According to ωB97X-D3(BJ), gaseous MnCpCl has a permanent electric dipole moment (μ) of 3.22 D.
At the PBEsol on HSE06 geometries level, Ca on Y's site next to F on O's site in cubic Y2O3 (Ia-3) (charge +1, spin 1/2, on the Y site with 6 O at a mean 2.28 Å, about C1 symmetry, nucleus: O with 4 Y at 2.22 to 2.38 Å, 2.97 Å from the atom with the most spin) shows a ¹⁷O isotropic hyperfine coupling constant of -5.45 MHz, a ¹⁷O anisotropic HFCC A_aniso (A∥ = A_iso + 2A_aniso) of -12.6 MHz, an electric quadrupole interaction constant eQV_zz/h of O-17 of 1.26 MHz and a Voronoi spin population of the atom of 0.082 electrons.